Computed values

HSE06 on r²SCAN geometries run on amorphous In-Ga-Zn-O (In:Ga:Zn = 1:3:2), O atom (bonded to 2 Ga and 1 Zn; 3.99 Å from the defect) at interstitial H (charge -1; as H on metal; nearest metals Zn at 1.8 Å, In at 1.9 Å, Ga at 2.7 Å, In at 3.2 Å and Ga at 3.2 Å) (remark: such values missed their lab check; a learned potential made the glass; usually not the lowest form at this charge) finished: quadrupole coupling C_Q of ¹⁷O = 6.58 MHz